CH<sub>3</sub>(ads) on Ru(10-15) at a preadsorbed DMBD coverage of 1.2 nm⁻², 1.69 nm² cell, dmbd: 2,3-dimethylbutadiene
functional: optB88-vdW//rev-vdW-DF2
remark: the same calculation in rev-vdW-DF2 missed its lab check on clean surfaces
energy of adsorption (negative = exothermic): -2.57 eV

CH<sub>3</sub>OH on Ir(111) in the presence of preadsorbed acac (1.9 ligands/nm²), 1.61 nm² cell, acac: acetylacetonate
functional: optB88-vdW//rev-vdW-DF2
remark: the same calculation in rev-vdW-DF2 missed its lab check on clean surfaces
energy of adsorption (negative = exothermic): -0.85 eV

Rh(Me-amd)(CO)2 adsorbed on Rh(111) precovered with 1.9 Me-amd per nm², 1.57 nm² cell, Me-amd: N,N'-dimethylacetamidinate
functional: r2SCAN+rVV10//rev-vdW-DF2
remark: the same calculation in rev-vdW-DF2 missed its lab check on clean surfaces; the slab's lower magnetic state isn't used
energy of adsorption (negative = exothermic): -4.01 eV

acetylacetone (enol) adsorbed on GaN(10-10), with one OH on each top Ga and one H on each top N, coverage 1.01 per nm², intact
functional: rev-vdW-DF2//r2SCAN+rVV10
remark: not checked against measurements
adsorption energy, defined as E(adsorbate/surface) − E(surface) − E(free adsorbate): -0.62 eV

SiH<sub>3</sub>CH<sub>3</sub> adsorbed on the Si-terminated Mo<sub>3</sub>Si(110) surface pre-covered by 7.4 Br nm⁻², 1.35 nm² cell
functional: r2SCAN+rVV10//rev-vdW-DF2
remark: the same calculation in rev-vdW-DF2 missed its lab check on clean surfaces
energy of adsorption (negative = exothermic): -0.25 eV

SiH<sub>2</sub>I<sub>2</sub> adsorbed on Si-terminated TaSi<sub>2</sub>(10-12) with 11.8 × 10¹⁴ atoms/cm² of predeposited Si, 1.53 nm² cell
functional: rev-vdW-DF2
remark: this method missed its lab check on clean surfaces
energy of adsorption (negative = exothermic): -0.70 eV

adsorption system of MoCl<sub>5</sub> on hydroxylated HfO<sub>2</sub>(001) (monoclinic phase), 7.6 bridging OH nm^-2, coverage 0.95 per nm², intact
functional: HSE06-D3//r2SCAN+rVV10
remark: not checked against measurements; at best metastable, as a reacted form is lower in r2SCAN+rVV10
adsorption energy, defined as E(adsorbate/surface) − E(surface) − E(free adsorbate): -2.32 eV

C2H6 adsorbed on fluorinated bixbyite Y2O3(111), with 3.1 bridging F per nm², coverage 0.52 per nm², intact
functional: r2SCAN+rVV10
remark: not checked against measurements
adsorption energy, defined as E(adsorbate/surface) − E(surface) − E(free adsorbate): -0.47 eV

Mo((CH3)3CN)2(N(CH3)2)2 adsorbed on Si-terminated tetragonal MoSi2(112) precovered with 2.4 N(CH3)2 per nm², 1.65 nm² cell
functional: r2SCAN+rVV10//rev-vdW-DF2
remark: the same calculation in rev-vdW-DF2 missed its lab check on clean surfaces
energy of adsorption (negative = exothermic): -2.68 eV

MoH2Cp2 adsorbed on Mo(110) precovered with 11.4 H per nm², 1.75 nm² cell
functional: RPBE//rev-vdW-DF2
remark: the same calculation in rev-vdW-DF2 missed its lab check on clean surfaces; an adsorbate's ring lies on the surface, and has nearly left its metal; an adsorbed state may be short-lived
energy of adsorption (negative = exothermic): -1.22 eV

OH adsorbed on AlN(0001), with three F for every four top Al atoms, coverage 1.00 per nm², intact
functional: HSE06-D3//r2SCAN+rVV10
remark: not checked against measurements; the slab has an unscreened polarization field; a bond of the surface opens
adsorption energy, defined as E(adsorbate/surface) − E(surface) − E(free adsorbate): -2.25 eV

CH4 adsorbed on bare tetragonal SrTiO3(001), TiO2-ended, coverage 0.83 per nm², intact
functional: rev-vdW-DF2//r2SCAN+rVV10
remark: the real surface's reconstruction is left out
adsorption energy, defined as E(adsorbate/surface) − E(surface) − E(free adsorbate): -0.19 eV

Si3H8 adsorbed on Ru/Si-terminated CsCl-type RuSi(110) precovered with 6.2 CO per nm², 0.97 nm² cell
functional: r2SCAN+rVV10//rev-vdW-DF2
remark: the same calculation in rev-vdW-DF2 missed its lab check on clean surfaces; it may split as it lands
energy of adsorption (negative = exothermic): -1.40 eV

CO on the (101) surface of α-cristobalite SiO<sub>2</sub> carrying 4.9 Si–H groups per nm², coverage 0.61 per nm², intact
functional: rev-vdW-DF2//r2SCAN+rVV10
remark: not checked against measurements
adsorption energy, defined as E(adsorbate/surface) − E(surface) − E(free adsorbate): -0.11 eV

C<sub>2</sub>H<sub>6</sub>/wz-ZnO(10-10) (clean), coverage 0.75 per nm², intact
functional: ωB97M-V//r2SCAN+rVV10
adsorption energy, defined as E(adsorbate/surface) − E(surface) − E(free adsorbate): -0.45 eV

SiHCl<sub>3</sub> adsorbate on the Si-terminated (011) surface of PtSi (axis setting b < a < c) precovered with 15.8 Si atoms per nm², 1.58 nm² cell
functional: RPBE//rev-vdW-DF2
remark: the same calculation in rev-vdW-DF2 missed its lab check on clean surfaces; the search may have missed a lower arrangement of the layer
energy of adsorption (negative = exothermic): 0.24 eV
adsorption energy relative to that on the clean surface (positive = destabilized): 0.02 eV

SiCl2 adsorbed on Ni-terminated δ-Ni2Si(100) (axes b < a < c) precovered with 13.4 Si per nm², 1.05 nm² cell
functional: optB88-vdW//rev-vdW-DF2
remark: the same calculation in rev-vdW-DF2 missed its lab check on clean surfaces; the surface itself rearranges; the layer rearranges into a higher form than its reference, and a lower one may exist
energy of adsorption (negative = exothermic): -2.38 eV
adsorption energy relative to that on the clean surface (positive = destabilized): 0.18 eV

WF6 adsorbed on fluorinated hexagonal La2O3(0001), with 15.0 F per nm², coverage 0.83 per nm², intact
functional: HSE06-D3//r2SCAN+rVV10
remark: not checked against measurements; one of several forms of this termination; the surface is metastable, as it has a lower form
adsorption energy, defined as E(adsorbate/surface) − E(surface) − E(free adsorbate): -0.64 eV

adsorbed CH<sub>3</sub>OH on Al/Ru-terminated RuAl(110)
functional: rev-vdW-DF2
remark: this method missed its lab check
energy of adsorption (negative = exothermic): -0.70 eV
formation energy E<sub>f</sub> with respect to gaseous CH<sub>4</sub>, H<sub>2</sub>O and H<sub>2</sub>: 0.48 eV

SiH<sub>3</sub>(NiPr<sub>2</sub>) on free-standing single-layer h-BN, coverage 0.74 per nm², intact
functional: HSE06-D3//r2SCAN+rVV10
remark: not checked against measurements
adsorption energy, defined as E(adsorbate/surface) − E(surface) − E(free adsorbate): -0.54 eV

AlMe2(OiPr) adsorbed on bare In0.5Ga0.5As(110), coverage 0.51 per nm², intact
functional: ωB97M-V//r2SCAN+rVV10
remark: the same calculation in r2SCAN+rVV10 missed its lab check; the alloy is an ordered stand-in; counts from the monomer, though the vapour can be largely dimers
adsorption energy, defined as E(adsorbate/surface) − E(surface) − E(free adsorbate): -1.91 eV

NiCl<sub>2</sub>(ads) on NiSi<sub>2</sub>(111) (Si-term., 5.2 CH<sub>3</sub>/nm² preadsorbed), 1.15 nm² cell
functional: r2SCAN+rVV10//rev-vdW-DF2
remark: the same calculation in rev-vdW-DF2 missed its lab check on clean surfaces; an adsorbed state may be short-lived; it may split as it lands
energy of adsorption (negative = exothermic): -2.63 eV
adsorption energy relative to that on the clean surface (positive = destabilized): 0.14 eV

InMe3 adsorbed on Co(0001), with a full layer of H in fcc hollows, coverage 1.19 per nm², intact
functional: rev-vdW-DF2
remark: not checked against measurements
adsorption energy, defined as E(adsorbate/surface) − E(surface) − E(free adsorbate): -0.56 eV

HCN adsorbed on Si-terminated tetragonal WSi2(112) precovered with 12.1 N per nm², 1.24 nm² cell
functional: RPBE//rev-vdW-DF2
remark: the same calculation in rev-vdW-DF2 missed its lab check on clean surfaces; the surface itself rearranges; the layer rearranges into a lower form than its reference; the layer has a lower arrangement that the search missed; may include a further rebuilding of the surface
energy of adsorption (negative = exothermic): -1.41 eV

bare Ge(111)-(2×2) with adatoms and rest atoms, with adsorbed ZrCl<sub>4</sub>, coverage 0.60 per nm², intact
functional: rev-vdW-DF2//r2SCAN+rVV10
remark: the same calculation in r2SCAN+rVV10 missed its lab check
adsorption energy, defined as E(adsorbate/surface) − E(surface) − E(free adsorbate): -0.84 eV

MeOH adsorbed on a free monolayer of MoSe2, coverage 0.66 per nm², intact
functional: HSE06-D3//r2SCAN+rVV10
remark: not checked against measurements
adsorption energy, defined as E(adsorbate/surface) − E(surface) − E(free adsorbate): -0.28 eV

SiH<sub>4</sub>/CoSi<sub>2</sub>(111) (Si-terminated) with 4.0 Cp/nm² preadsorbed, 1.49 nm² cell
functional: rev-vdW-DF2
remark: this method missed its lab check on clean surfaces; the layer has a lower arrangement that the search missed
energy of adsorption (negative = exothermic): -0.27 eV

HCl adsorbed on the Al-terminated Al<sub>3</sub>Ta(110) surface pre-covered by 8.6 Cl nm⁻², 1.4 nm² cell
functional: r2SCAN+rVV10//rev-vdW-DF2
remark: the same calculation in rev-vdW-DF2 missed its lab check on clean surfaces; the surface itself rearranges; the layer has a lower arrangement that the search missed; may include a further rebuilding of the surface
energy of adsorption (negative = exothermic): -0.29 eV
adsorption energy relative to that on the clean surface (positive = destabilized): -0.02 eV

adsorbed HN(CH<sub>3</sub>)<sub>2</sub> on Al-terminated Ni<sub>2</sub>Al<sub>3</sub>(10-11)
functional: RPBE//rev-vdW-DF2
remark: the same calculation in rev-vdW-DF2 missed its lab check
energy of adsorption (negative = exothermic): -0.67 eV
formation energy E<sub>f</sub> with respect to gaseous CH<sub>4</sub>, NH<sub>3</sub> and H<sub>2</sub>: 1.52 eV

HNMe2 adsorbed on bare α-Al2O3(1-102), coverage 0.82 per nm², intact
functional: r2SCAN+rVV10
adsorption energy, defined as E(adsorbate/surface) − E(surface) − E(free adsorbate): -2.02 eV

TiF4 adsorbed on bare cubic TaN(100), distorted, coverage 0.65 per nm², intact
functional: vdW-DF2
remark: the same calculation in r2SCAN+rVV10 missed its lab check; the clean slab has a lower form in this method; the thin slab distorts; the surface is metastable, as it has a lower form
adsorption energy, defined as E(adsorbate/surface) − E(surface) − E(free adsorbate): -3.00 eV

CHF3 adsorbed on bare TiN(111), ending in Ti, coverage 1.08 per nm², intact
functional: r2SCAN+rVV10
remark: this method missed its lab check; the slab's magnetism is unchecked; the slab's magnetism is probably much exaggerated
adsorption energy, defined as E(adsorbate/surface) − E(surface) − E(free adsorbate): -0.26 eV